formula; space group; case; functional; remark; specific surface energy [J m⁻²]
CrB-type nickel monoboride; -; (110) face, non-spin-polarized; RPBE; -; 1.62
GaAlTeO6; P42nm; (201) face; r2SCAN meta-GGA; -; 1.56
ZrWMn; Imma; (103) face; r2SCAN meta-GGA; -; 2.55
Zn2Ga2S5; P1; (101) face; r2SCAN meta-GGA; -; 0.53
Ir3GeSi2; Pnma; (001) face; r2SCAN meta-GGA; -; 2.06
tetragonal pentavanadium trisilicide; -; (211) face; r2SCAN meta-GGA; -; 2.61
chalcopyrite copper gallium sulfide; -; (111) face; r2SCAN meta-GGA; may be polar; 0.74
Cs4Li4Cu2Ga2Se5S3; P1; (10-2) surface; r2SCAN meta-GGA; -; 0.38
CrAl2C2; C2; (20-1) face; r2SCAN meta-GGA; -; 1.81
Li2BiNbO6; R3; (2-1-16) surface; r2SCAN meta-GGA; may be polar; 1.02
CsSm2CuSe4; Cmcm; (130) face; r²SCAN+rVV10; -; 0.50
V8GaC4; C2/m; (001) surface; r²SCAN+rVV10; -; 2.81
Ca3SbN; Cmcm; (111) face; r2SCAN meta-GGA; -; 0.58
CuMgO2; Cmme; (201) surface; r²SCAN+U+rVV10; -; 1.16
Sc4Zr9S24; P-3m1; (01-12) face; r²SCAN+rVV10; -; 0.69
Ni4B3; C2221; (310) face, non-spin-polarized; r2SCAN meta-GGA; -; 2.41
B2AsP; P3m1; (11-21) surface; r2SCAN meta-GGA; -; 1.83
Os4GeSi3; R3; (3-2-12) surface; r2SCAN meta-GGA; may be polar; 2.35
Mn3GaGe4; P-4n2; (103) face; r2SCAN meta-GGA; -; 0.83
CsSi2P3; P-4m2; (001) face; r²SCAN+rVV10; -; 0.19
Be2GeSi5As4; Cm; (100) surface; r2SCAN meta-GGA; -; 0.51
TiAl7; Fm-3m; (211) face; r2SCAN meta-GGA; -; 1.11
TiPd4Zn3; I4/mmm; (114) face; r2SCAN meta-GGA; -; 1.50
ScNb2O6; P21/c; (010) surface; r2SCAN meta-GGA; -; 0.97
TaW2Mo2; R-3m; (01-18) surface; r2SCAN meta-GGA; -; 3.45
KAuTe; P63/mmc; (11-24) face; r2SCAN meta-GGA; -; 0.24
Ba3InRu2O9; P63/mmc; (10-10) surface; r2SCAN meta-GGA; may be polar; 1.38
LaOs; P63/mmc; (21-30) face; DFT-LDA; -; 1.30
LaNi2In2; C2/m; (20-1) face, non-spin-polarized; DFT (PBEsol); -; 1.20
Ca2PbZrO6; R-3; (0001) face; r2SCAN meta-GGA; -; 0.98
KGaSe2; I-4m2; (114) face; r²SCAN+rVV10; -; 0.38
ZnIn2SnSb4; I-42m; (102) surface; r²SCAN+rVV10; -; 0.61